Computed values

1. first intermediate in the aqueous cleavage of the Si-Si bond of SiF-Si at a corner of a ten-atom cage cut from silicon and capped with H, as on a (111) face (a cluster model of silicon) by NH2O⁻, 3 further explicit waters, etchant at 1 mol/L, associative path; at this point: adduct: ωB97M-V/SMD//B3LYP-D4 WBI(Si–Si_leaving) 0.76, central Si atomic charge (IAO) 0.77 e, net atomic charge of the leaving Si from IAO population analysis 0.05 e, Wiberg bond order (WBO) of the new silicon–oxygen bond 0.63
2. the intermediate in the aqueous cleavage of the Si-Si bond of SiF3-SiH3 (a cluster model of silicon) by water (helped by H3PO4), 3 further explicit waters, etchant at 1 mol/L, associative path; at this point: adduct: ωB97M-V/SMD//B3LYP-D4 WBI(Si–Si_leaving) 0.89, central Si atomic charge (IAO) 1.65 e, net atomic charge of the leaving Si from IAO population analysis 0.27 e, Wiberg bond order (WBO) of the new silicon–oxygen bond 0.65
3. intermediate in the aqueous cleavage of the Si-Si bond of SiH(OSiH3)2-SiH3 (a cluster model of silicon's native oxide) by water (helped by H3PO4), 3 further explicit waters, etchant at 1 mol/L, associative path; at this point: adduct: ωB97M-V/SMD//B3LYP-D4 WBI(Si–Si_leaving) 0.91, central Si atomic charge (IAO) 1.20 e, net atomic charge of the leaving Si from IAO population analysis 0.30 e
4. the second transition state in the aqueous oxidation of the Si-Si bond of SiH(SiH3)2-SiH3 (a cluster model of silicon) by H2O2, 1 further explicit water, etchant at 1 mol/L, multistep oxidation; at this point: Si-O forms, Si-Si breaks and O-O breaks: ωB97M-V/SMD//B3LYP-D4 WBI(Si–Si_leaving) 0.86, central Si atomic charge (IAO) -0.01 e, net atomic charge of the leaving Si from IAO population analysis 0.56 e, Wiberg bond index of the forming Si–O bond 0.08
5. initial transition state for cleaving the Si-Si bond of SiH(SiH3)2-SiH3 (cluster model of Si) with aqueous HF2⁻, 4 further explicit waters, etchant at 1 mol/L, associative path; at this point: Si-F forms and 2 H transfers: ωB97M-V/SMD//B3LYP-D4 WBI(Si–Si_leaving) 0.98, central Si atomic charge (IAO) 0.26 e, net atomic charge of the leaving Si from IAO population analysis 0.37 e, Wiberg bond index of the forming Si–F bond 0.18
6. the second transition state in the aqueous cleavage of the Si-Si bond of Si(OH)3-SiH2F (a cluster model of silicon) by HF2⁻, 3 further explicit waters, etchant at 1 mol/L, associative path; at this point: Si-Si breaks: ωB97M-V/SMD//B3LYP-D4 WBI(Si–Si_leaving) 0.28, central Si atomic charge (IAO) 1.87 e, net atomic charge of the leaving Si from IAO population analysis 0.30 e
7. second transition state in the aqueous oxidation of the Si-Si bond of SiHF2-SiH3 (a cluster model of silicon) by H2O2 with F⁻, 3 further explicit waters, etchant at 1 mol/L, its parts already together, multistep oxidation; at this point: 3 H transfers: ωB97M-V/SMD//B3LYP-D4 WBI(Si–Si_leaving) 0.90, central Si atomic charge (IAO) 1.30 e, net atomic charge of the leaving Si from IAO population analysis 0.30 e
8. intermediate in the aqueous oxidation of the Si-Si bond of SiF3-Si(SiH3)(GeH3)2 (a cluster model of SiGe) by H2O2, 3 further explicit waters, etchant at 1 mol/L, multistep oxidation; at this point: adduct: ωB97M-V/SMD//B3LYP-D4 WBI(Si–Si_leaving) 0.83, central Si atomic charge (IAO) 1.68 e, net atomic charge of the leaving Si from IAO population analysis -0.19 e, Wiberg bond order (WBO) of the new silicon–oxygen bond 0.52
9. the first transition state in the aqueous oxidation of the Si-Si bond of SiH(OH)-Si on an edge of a ten-atom cage cut from silicon and capped with H, as on a (100) face (a cluster model of silicon) by peracetic acid with HF, 3 further explicit waters, etchant at 1 mol/L, its parts already together, multistep oxidation; at this point: Si-O forms and H transfer: ωB97M-V/SMD//B3LYP-D4 WBI(Si–Si_leaving) 0.91, central Si atomic charge (IAO) 0.77 e, net atomic charge of the leaving Si from IAO population analysis -0.01 e, Wiberg bond index of the forming Si–O bond 0.27
10. intermediate in the aqueous oxidation of the Si-Si bond of SiF2-Si on an edge of a ten-atom cage cut from silicon and capped with H, as on a (100) face (a cluster model of silicon) by H2O2 with NH3, 3 further explicit waters, etchant at 1 mol/L, its parts already together, multistep oxidation; at this point: adduct: ωB97M-V/SMD//B3LYP-D4 WBI(Si–Si_leaving) 0.89, central Si atomic charge (IAO) 1.25 e, net atomic charge of the leaving Si from IAO population analysis -0.04 e, Wiberg bond order (WBO) of the new silicon–oxygen bond 0.51
11. intermediate in the aqueous oxidation of the Si-Si bond of SiH(OSiH3)(SiH3)-SiH3 (a cluster model of silicon's native oxide) by H2O2 with NH3, 3 further explicit waters, etchant at 1 mol/L, its parts already together, multistep oxidation; at this point: adduct: ωB97M-V/SMD//B3LYP-D4 WBI(Si–Si_leaving) 0.95, central Si atomic charge (IAO) 0.68 e, net atomic charge of the leaving Si from IAO population analysis 0.33 e
12. second transition state in the aqueous cleavage of the Si-Si bond of Si(SiH3)(OH)2-SiH3 (a cluster model of silicon) by HF2⁻, 4 further explicit waters, etchant at 1 mol/L, associative path; at this point: 2 H transfers: ωB97M-V/SMD//B3LYP-D4 WBI(Si–Si_leaving) 0.91, central Si atomic charge (IAO) 1.15 e, net atomic charge of the leaving Si from IAO population analysis 0.30 e